compound; space group; case; method; remark; result
CH3O on I-precovered Mo(321) (5.4 I/nm²); -; 1.11 nm² cell; rev-vdW-DF2; -; "smallest bond length between O of the adsorbate and Mo of the surface 2.08 Å; intramolecular C–H bond length of the adsorbed species 1.10 Å; intramolecular C–O bond length of the adsorbed species 1.42 Å"
cubic diamond (carbon); -; boron on a lattice site paired with hydrogen in an interstitial position, net spin 1 μB at charge -1 and 0 μB at charge -2; HISS + one-dimensional multiphonon theory with HSE06 coupling; "the pair isn't bound at some charges; such values missed their lab check badly, and real capture can be far faster"; electron capture cross section by direct multiphonon emission at 300 K for the defect in charge state -1 1.9e-19 cm²
clean Ge(001)-2×1; -; "reaction AsH3(g) → AsH2* + H* (dissociative adsorption; AsH2 goes to the Ge atom and H to the P atom) at the two atoms of one dimer (bare Ge and bare P), 2.56 nm² cell"; transition-state theory on rev-vdW-DF2//r2SCAN+rVV10; "r2SCAN+rVV10 missed its lab check on barriers; the adsorbed state is at another site"; "base-10 logarithm of the rate constant (s⁻¹) at 300 °C, with the adsorbed state as the initial state 6.4; base-10 logarithm of the rate constant (s⁻¹) at 400 °C, with the adsorbed state as the initial state 7.3; base-10 logarithm of the rate constant (s⁻¹) at 500 °C, with the adsorbed state as the initial state 8.0"
monoclinic zirconia; -; strontium replacing zirconium paired with an oxygen-site vacancy, charge +1, spin 1/2, on the O site with 3 Zr at a mean 2.09 Å, about C1 symmetry, nucleus: Sr with 7 O at 2.29 to 3.01 Å, part of the defect, 4.24 Å from the atom with the most spin; r2SCAN on HSE06 geometries; "this charge is never the stable one; the isotropic part lacks core polarization"; "⁸⁷Sr Fermi contact constant a -4.69 MHz; ⁸⁷Sr anisotropic hyperfine coupling b (A∥ = a + 2b) -1.96 MHz"
HI(ads) on Ir(111) at a preadsorbed hfac coverage of 1.9 nm⁻²; -; 1.61 nm² cell, hfac: hexafluoroacetylacetonate; rev-vdW-DF2; -; "Bader charge on the adsorbate (net) 0.32 e; work function shift upon adsorption -0.45 eV; largest harmonic frequency of the adsorbed species 2056 cm⁻¹"
beta-gallium oxide; C2/m; carbon replacing oxygen paired with lithium replacing gallium, charge +1, spin 1/2, on the Ga site with 6 O at a mean 2.00 Å and the O site with 4 Ga at a mean 2.01 Å, about Cs symmetry, nucleus: Li with 3 O at 1.78 to 1.92 Å and 1 C at 2.11 Å, part of the defect, 2.11 Å from the atom with the most spin; DD-PBE0 on HSE06 geometries; this charge is never the stable one; "a_iso(⁷Li) 21.2 MHz; anisotropic ⁷Li hyperfine constant b (A∥ = a + 2b) 4.23 MHz; ⁷Li quadrupolar coupling constant CQ -0.27 MHz; Voronoi atomic spin population ρ 0.053 electrons"
Cd-doped wurtzite ZnO with Cd on 8.33% of cation sites; -; (0001) film at -1% biaxial strain, one quasi-random Zn44Cd4O48 cell; r2SCAN meta-GGA; not checked against measurements; "static dielectric constant in the c-plane, strain-clamped 8.96; static k value along c at fixed strain 9.77"
gallium arsenide (GaAs); F-43m; substitutional Au on the Ga site at the As-core 30° Shockley partial, Burgers vector 1/6⟨112⟩, line along ⟨110⟩, glide plane (111), core structure: glide set, with its core atoms paired along the line, one defect per 16.0 Å of line; r2SCAN meta-GGA; -; "dNN(Au) at the dislocation core, q = -1 2.52 Å; Löwdin charge on Au at the dislocation core in charge state -1 0.65 e; Hirshfeld-projected atomic moment of gold at the dislocation core for defect charge -1 0.21 μ_B; separation between the most favourable binding site and the centre of the dislocation core in charge state -1 2.3 Å; ΔV/V (Voronoi) of its most favorable site in the clean core (q = -1) 8.0 %"
ScF3(100) at its fivefold site; -; ligand transfer F* + AlCl2(CH3) → Cl* + AlFCl(CH3), which hands Cl to a top Sc atom (originally bonded to 5 F), 1.62 nm² cell; RPBE//r2SCAN+rVV10; "r2SCAN+rVV10 missed its lab check on barriers; no saddle was found"; forward activation barrier starting from the adsorbed reactant 1.36 eV
β-Si3N4(0001) with 6.0 NH2 and 6.0 NH per nm², then modified (NH2 replaced by Br: 0.7 per nm²); -; recoil ejection of SiBr from the surface, kick along the outward normal to the group SiBr as a whole, which has 3 Si-N bonds to the surface and whose Si lies 2.30 Å below the highest atom, 1.50 nm² cell at 0 K; r2SCAN+rVV10 on r2SCAN geometries; not checked against measurements; neutral SiBr removal energy at frozen geometry 13.04 eV
amorphous In2O3; -; "O atom (bonded to 4 In; 3.10 Å from the defect) at an O vacancy holding one H (charge +1; as H on metal; the missing O was bonded to 4 In; nearest metals In at 2.0 Å, In at 2.4 Å, In at 2.5 Å, In at 2.6 Å and In at 3.4 Å)"; HSE06 on r2SCAN geometries; "such values missed their lab check; a learned potential made the glass"; C_Q (e²qQ/h) of ¹⁷O -1.84 MHz
oxygen interstitial near the heterointerface of an amorphous HfO2 film on amorphous In2O3; -; 1.4 Å into the amorphous In2O3 from interface 1, bonded to 2 In + 1 O at charge +2, bonded to 4 In at charge -2; HSE06 hybrid DFT; "one site in one model; its depth differs with its charge"; "total spin magnetization in charge state +1 1 μ_B; O–O bond length, the shortest bond of the O atom, in charge state +1 1.302 Å; IAO partial charge on O (charge state +1) -0.14 e; highest Hirshfeld atomic spin density, on O, q = +1 0.49 μ_B"
an O vacancy with added 2 H near the interface of orthorhombic HfO2(100) on amorphous SiO2; -; 0.7 Å into the orthorhombic HfO2 from interface 1; r2SCAN meta-GGA; "one site in one model; a lower state of another sort isn't counted; the passivant doesn't stay bonded at the defect; its depth differs with its charge; not checked against measurements"; binding energy (positive if bound) relative to 2 separate atoms of interstitial H 6.1 Å into the orthorhombic HfO2 (Fermi level at the VBM of orthorhombic HfO2) 0.17 eV
reactant complex of the gas-phase protolysis Co(acac)2 + H2O2 → Co(acac)(OOH) + Hacac; -; "quartet; Hacac: acetylacetone (enol), acac: acetylacetonate"; ωB97X-D3(BJ); -; "ΔS(298 K, 1 bar) relative to separated reactants -151.9 J/(mol K); Hirshfeld partial charge summed over the first reactant's atoms 0.13 e; total spin population on the atoms of the first reactant 3.00"
bare Rh(111) surface; -; ordered monolayer of the phosphonic acid C6H2F5O3P (R-PO(OH)2 → RPO3H* + ½ H2, R = pentafluorophenyl), 4.02 molecules per nm², 2 per cell; rev-vdW-DF2; "this kind of calculation missed its lab check; such tilts were far too large"; avg. tail tilt vs. surface normal 10.5 degrees
interstitial Nb atom in amorphous hydrogenated silicon carbonitride, a-SiCN:H, containing 39 at.% H; -; charge 0, mean over cells; r2SCAN+rVV10 on r2SCAN geometries; "not checked against measurements; the glass is a bond-switching model; a saddle is unconfirmed; a lower path may be missing; charge or spin leaves the guest in some cells"; ΔE‡ for 10 Å migration from the lowest-energy site 4.13 eV
niobium nitride (NbN); P-6m2; hafnium diffusing by the vacancy mechanism, on Nb's site, paired with a vacancy of Nb; r2SCAN meta-GGA; this method missed its lab check; Ea for diffusion at constant cv 2.74 eV
slab model of the antipolar orthorhombic Pbca ZrO2 (001) surface (free-standing, 6 cation layers); -; indexed on a 10.1 × 5.3 × 5.1 Å cell, bare, doped with 1 Si for Zr per 53 Å² cell, dopants in the second cation layer; r2SCAN+rVV10; not checked against measurements; "Si substitution energy referenced to α-cristobalite (taken up) and monoclinic ZrO2 (given off) 0.786 eV per Si; dopant-induced shift in the vacuum-level step ΔE_vac (dopant side minus far side) 0.98 eV"
amorphous In-Ga-Zn oxide (In:Ga:Zn = 3:2:1); -; "Ga atom (bonded to 4 O; 3.49 Å from the defect) at interstitial H (charge -1; as H on metal; nearest metals Ga at 1.6 Å, Ga at 2.9 Å, In at 3.0 Å, Zn at 3.5 Å and Ga at 3.5 Å)"; r2SCAN meta-GGA; "such values missed their lab check; a learned potential made the glass; usually not the lowest form at this charge"; "C_Q (e²qQ/h) of ⁷¹Ga 18.1 MHz; quadrupolar asymmetry parameter ηQ 0.24"
H-doped MgZnO2 (Pmc2₁), 6.25% H_O, 2.6×10²¹ cm⁻³; -; ordered alloy, periodic array of neutral dopants, site beside 2 Mg and 2 Zn, at the undoped r2SCAN lattice, site symmetry m, no spin-orbit coupling; LAK on r2SCAN geometries; not checked against measurements; calculated host bandgap before doping 2.852 eV
clean TiN(100); -; "I atom (bonded to Ti of the surface; one of 4 alike) of intact adsorbed SiI4, coverage 0.86 per nm²"; RPBE ΔSCF on r2SCAN+rVV10 geometries; "its lab check passed, but had no case like this; partly dissociated, with a bond stretched by over 18%; at best metastable, as a reacted form is lower"; I 3d5/2 core-level binding energy (CLBE, Fermi-level reference, aligned to one measured peak) 619.13 eV
dimolybdenum carbide (Mo2C); Pbcn; Na solute, rich limits set by the pure elements or spontaneous vacancies, ignoring other compounds; PBEsol on r2SCAN geometries; not checked against measurements; "equilibrium Ea for interstitial diffusion from the ground-state site, Mo-rich 4.70 eV; equilibrium Ea for interstitial diffusion from the ground-state site, C-rich 5.00 eV"
α-In2Se3-type monolayer of In2SSe2 (S-In-Se-In-Se from the bottom); -; the polar form is the one with its fourfold metal below, in a form with sixfold metals and the middle anion centred (AbCaB), on its own relaxed lattice; r2SCAN+rVV10; not checked against measurements; ΔE_tot w.r.t. the polar polymorph -9.31 meV per 5-atom cell
clean Ta(110) surface; -; "surface Ta atom (bonded to 10 Ta, and to 2 C and W of the adsorbate; level with the adsorbate-free surface's top heavy atom) beside reacted W(CO)6 (split into C5O5W (on Ta) and CO (on Ta)), coverage 0.81 per nm²"; RPBE ΔSCF on r2SCAN+rVV10 geometries; "its lab check passed, but had no case like this; other products may be lower"; "Ta 4f7/2 core-level binding energy (CLBE, Fermi-level reference, aligned to one measured peak) 22.02 eV; tantalum 4f7/2 core-electron binding energy shift (ΔCEBE) from the same level in the substrate 0.45 eV"
Si-O bond breaking by acid hydrolysis (H3O⁺, aqueous) in the Si(OH)F2-OSiH3 cluster model of SiO2; -; 4 further explicit waters, etchant at 1 mol/L, associative path; r2SCAN-D4/SMD//B3LYP-D4; "this method missed its lab check; probably too high, as the hydronium must stay beside the bond"; "ΔGRC relative to isolated reactants (T = 25 °C) 18.0 kJ/mol; G(TS1) − G(separated reactants) for Si–O formation at 25 °C 47.6 kJ/mol; Gibbs free energy of the first intermediate (adduct) relative to the separated reactants at 25 °C 34.1 kJ/mol; G_rel of intermediate 2 (adduct, 25 °C, reference: reactants at infinite separation) 40.8 kJ/mol; Gibbs free energy of the third intermediate (adduct) relative to the separated reactants at 25 °C 49.6 kJ/mol; Gibbs free energy of the fourth transition state (Si-O bond cleavage) relative to the separated reactants at 25 °C 57.8 kJ/mol"
breaking of the Ti-O bond in a cluster model of TiO2, Ti(OH)F2-OTi(OH)3, by HF with H3O⁺ participation in the aqueous phase; -; 3 further explicit waters, etchant at 1 mol/L, its parts already together, a path on which the metal first binds the new group; ωB97M-V/SMD//B3LYP-D4; "this method missed its lab check; the change with temperature is unreliable; the metal has fewer neighbors than in many solids, so may react far more easily than its film; the metal may hold too few waters; ωB97M-V's barriers on metals are below measured ones; forms with a further bridge, which can be much lower, were left out"; "maximum Gibbs energy rise from the reactants or any minimum to a later transition state at 80 °C 57.5 kJ/mol; log10(k_Eyring/s⁻¹) per bond at 80 °C with 1 mol/L pre-associated etchant 4.4"
α-quartz germanium dioxide; -; hafnium replacing germanium paired with hafnium replacing germanium, charge +1, spin 1/2, about C1 symmetry, nucleus: Hf with 5 O at 1.92 to 2.28 Å, part of the defect, 2.13 Å from the atom with the most spin; HSE06 hybrid DFT; a lower, rearranged state exists; "Voronoi atomic spin population ρ -0.022 electrons; s contribution to the site's PAW-sphere spin magnetisation -0.001 electrons; atomic p spin population ρp (PAW sphere) -0.001 electrons; atomic d spin population ρd (PAW sphere) -0.023 electrons"
CH3F* → CH3* + F* step on a η2-CuAl(001) slab with Al/Cu termination, Miller indices referred to axes b < c < a; -; -; r2SCAN+rVV10//rev-vdW-DF2; the same calculation in rev-vdW-DF2 missed its lab check; "forward barrier Ea,fwd, referenced to the adsorbed reactant 0.44 eV; Ea,app (from the gas-phase reactant) -0.02 eV"
a-In-Zn-O (cation ratio In:Zn = 1:3); -; "Zn atom (neighbours O at 1.94 and 1.99 Å; H at 1.59 and 1.74 Å; nearest metal Zn at 2.83 Å; 1.59 Å from the defect) at an O vacancy holding two H (charge 0; as two H on metals; the missing O was bonded to 4 Zn; nearest metals Zn at 1.7 Å, Zn at 2.0 Å, Zn at 2.5 Å, Zn at 3.1 Å and Zn at 3.4 Å)"; LAK on r2SCAN geometries; "such values missed their lab check; a learned potential made the glass; includes a lasting rearrangement of the glass"; "QCC C_Q for Zn-67 14.7 MHz; quadrupolar asymmetry parameter ηQ 0.69"
Ge-H bond cleavage of cluster GeH2(GeH3)-H (Ge model) by H2O(aq) helped by NH3; -; 3 further explicit waters, etchant at 1 mol/L, direct path with no adduct; LC-ωPBE-D3(BJ)/SMD//B3LYP-D4; this method missed its lab check; "ΔGRC relative to isolated reactants (T = 25 °C) 27.1 kJ/mol; Gibbs free energy of activation for Ge–O bond formation, Ge–H bond cleavage and H transfer at 25 °C relative to the separated reactants 147.4 kJ/mol; ΔG of the product complex vs. separated reactants (25 °C) 32.3 kJ/mol"
α-cristobalite SiO2(101) with 4.9 single silanols per nm²; -; "reaction O-SiCl3* + OH → O-SiCl2(OH)* + Cl (ligand's substitution by a radical; following O-H* + SiCl4 → O-SiCl3* + HCl; the grafted Si is bonded to one O of the surface), 1.63 nm² cell"; HSE06-D3(BJ)//r2SCAN+rVV10; -; "calculated HOMO–LUMO gap of the thin slab before reaction (including surface states) 7.70 eV; highest occupied level of the slab relative to the vacuum level before the reaction -9.14 eV; E_LUMO of the slab vs. vacuum (before the step) -1.44 eV; calculated electronic gap of the thin slab model with its surface states in the TS structure 3.90 eV; calculated HOMO–LUMO gap of the thin slab after reaction (including surface states, any gaseous by-product removed) 7.64 eV; E_HOMO − E_vac of the slab after the reaction step with any gaseous product removed -9.11 eV"
amorphous multicomponent oxide with In, Ga and Zn cations in a mole ratio of 2:3:1; -; "O atom (bonded to 2 In and 2 Ga; 2.89 Å from the defect) at interstitial H (charge +1; as a hydroxyl; nearest metals Ga at 2.4 Å, Ga at 2.5 Å, Ga at 2.9 Å, Ga at 2.9 Å and In at 3.4 Å)"; LAK on r2SCAN geometries; "such values missed their lab check; a learned potential made the glass; the sign means little, as η is near 1"; C_Q (e²qQ/h) of ¹⁷O 3.05 MHz